HfPt7 (I4/mmm, no. 139) | r2SCAN | volume-specific absorption cross-section σ_abs/V of a small sphere in H₂O (400–700 nm) 14 μm²/μm³ | volume-specific absorption cross-section σ_abs/V of a small sphere in H₂O (700–1350 nm) 3.2 μm²/μm³